DFT results

| crystal | system | functional | remark | result |
|---|---|---|---|---|
| Br adsorbed on clean Si(111)-2×2 (adatom and rest-atom structure), 3.9 atoms/nm² | reaction Br(g) → Br(surface), 1.53 nm² supercell | HSE06//r2SCAN+rVV10 | r2SCAN+rVV10 missed its lab check on metals | mean energy change of the reaction on going from zero to this coverage -3.45 eV |
| I-covered Nb(110) at a coverage of 1.1 I atoms/nm², starting from the clean surface | reaction HI(g) → I(surface) + 1/2 H2(g), 0.92 nm² supercell | rev-vdW-DF2//r2SCAN+rVV10 | r2SCAN+rVV10 missed its lab check | mean energy change of the reaction on going from zero to this coverage -2.92 eV |
| initially bare CoSi2(111), ending in a Si-Co-Si trilayer, after adsorbing 8.2 Cl per nm² | reaction 1/2 Cl2(g) → Cl(surface), 1.10 nm² cell | rev-vdW-DF2//r2SCAN+rVV10 | not checked against measurements | mean energy change of the reaction on going from zero to this coverage -2.09 eV; mean ΔE_rxn from 3.6 nm⁻² up to this coverage -2.22 eV |
| Ge(100)-p(2×2) + 7.8 I/nm², adsorbed on the bare buckled-dimer surface | reaction HI(g) → I(surface) + 1/2 H2(g), 1.28 nm² supercell | r2SCAN+rVV10 | this method missed its lab check on metals; a rebuilt layer, which a real surface needn't reach | mean energy change of the reaction on going from zero to this coverage -1.24 eV |
| initially bare ZrN(100), after adsorbing 1.2 S per nm² | reaction S(g) → S(surface), 0.84 nm² cell | RPBE//r2SCAN+rVV10 | not checked against measurements | mean energy change of the reaction on going from zero to this coverage -4.30 eV |
| GaN(10-10):NH2,H (one NH2 per top Ga, one H per top N) + 6.1 HF nm⁻² | reaction HF(g) → HF(surface, split or whole), 0.99 nm² supercell | r2SCAN+rVV10 | not checked against measurements | mean energy change of the reaction on going from zero to this coverage -1.42 eV; mean ΔE_rxn from 4.1 nm⁻² up to this coverage -1.43 eV |
| F-covered Au(111) at a coverage of 6.9 F atoms/nm², starting from the clean surface | reaction HF(g) → F(surface) + 1/2 H2(g), 0.87 nm² supercell | r2SCAN+rVV10 | this method missed its lab check; a rebuilt layer, which a real surface needn't reach | mean energy change of the reaction on going from zero to this coverage 0.95 eV |
| Cl-covered Rh(111) at a coverage of 12.1 Cl atoms/nm², starting from the clean surface | reaction 1/2 Cl2(g) → Cl(surface), 0.75 nm² supercell | RPBE//r2SCAN+rVV10 | r2SCAN+rVV10 missed its lab check; a rebuilt layer, which a real surface needn't reach; r2SCAN+rVV10's magnetism here may be an artefact | mean energy change of the reaction on going from zero to this coverage -0.94 eV; mean ΔE_rxn from 8.0 nm⁻² up to this coverage -0.41 eV |
| initially bare Mo(100), after adsorbing 2.5 Br per nm² | reaction HBr(g) → Br(surface) + 1/2 H2(g), 0.79 nm² cell | rev-vdW-DF2//r2SCAN+rVV10 | r2SCAN+rVV10 missed its lab check; r2SCAN+rVV10's magnetism here may be an artefact | mean energy change of the reaction on going from zero to this coverage -2.60 eV |
| diamond(100)-(2×1), with one H on each dimer atom, after adsorbing 15.8 O per nm² | reaction 1/2 O2(g) → O(surface), 1.01 nm² supercell | RPBE//r2SCAN+rVV10 | r2SCAN+rVV10 missed its lab check on metals | mean energy change of the reaction on going from zero to this coverage -1.19 eV; mean ΔE_rxn from 7.9 nm⁻² up to this coverage -0.97 eV |
| I-covered W(110) at a coverage of 10.6 I atoms/nm², starting from the clean surface | reaction HI(g) → I(surface) + 1/2 H2(g), 0.85 nm² supercell | r2SCAN+rVV10 | this method missed its lab check; a rebuilt layer, which a real surface needn't reach | mean energy change of the reaction on going from zero to this coverage -1.41 eV |
| hydroxylated monoclinic ZrO2(001) with a bridging OH coverage of 7.5 per nm², in which 3.7 OH per nm² have been replaced by Br | reaction OH(surface) + HBr(g) → Br(surface) + H2O(g), 1.07 nm² supercell | rev-vdW-DF2//r2SCAN+rVV10 | not checked against measurements | mean energy change of the reaction on going from zero to this coverage 0.00 eV; mean ΔE_rxn from 1.9 nm⁻² up to this coverage 0.02 eV |
| β-Si3N4(10-10) with 4.5 NH2 and 4.5 NH per nm², in which F has replaced 0.8 NH2 per nm² | reaction NH2(surface) + HF(g) → F(surface) + NH3(g), 1.32 nm² supercell | RPBE//r2SCAN+rVV10 | not checked against measurements | mean energy change of the reaction on going from zero to this coverage -1.20 eV |